Calculated properties

clean Al(111), ordered monolayer of the alcohol C12H26O (R-OH → RO* + ½ H2, R = dodecyl), 4.84 molecules/nm², 1 per cell; rev-vdW-DF2 (remark: not checked against measurements); φ (uncoated substrate): 4.32 eV